First-principles data

- Hf4BN3 (space group Pm-3m, no. 221): RPA@r²SCAN energy of formation -1.55 eV per atom
- Ca4BiSe2Cl (space group I4/mmm, no. 139): DFT-HSE06 energy of formation -1.84 eV per atom
- Ca2ScO3F (space group P4/nmm): DFT (LDA) (remark: doubtful: it includes the strain energy of another functional's geometry) energy of formation -3.58 eV per atom
- HfFe6Ge4Si2 (space group P6/mmm, no. 191): DFT-PBEsol (remark: doubtful) energy of formation -0.44 eV per atom
- C52H46Se4 (space group P-1): DFT (LDA) (remark: doubtful: it includes the strain energy of another functional's geometry) energy of formation 0.04 eV per atom
- ordered Zr1.5Ti0.5CSn (space group P3m1, no. 156): DFT-PBEsol energy of formation -0.86 eV per atom
- AuAgCo6In4 (space group P3m1, no. 156): DFT-r2SCAN energy of formation 0.18 eV per atom
- ordered Hf0.75Ti0.25P (space group P-3m1, no. 164): TM (remark: doubtful: it includes the strain energy of another functional's geometry) energy of formation -1.32 eV per atom
- Bi2Te3 (space group R-3c): DFT-PBEsol energy of formation -0.11 eV per atom [experimental value: Bi2Te3 (R-3m): formation enthalpy = -77.4 kJ/mol, or -0.16 eV/atom (298 K)]
- HfZr4CN4 (space group R3m, no. 160): MACE-MPA-0 (machine-learned potential) energy of formation -1.62 eV per atom
- CeAs5 (space group P21/m, no. 11): PBEsol+D4 (remark: doubtful: it includes the strain energy of another functional's geometry) energy of formation -0.41 eV per atom
- VTaFe4 (space group F-43m, no. 216): DFT-PBEsol (remark: doubtful) energy of formation -0.18 eV per atom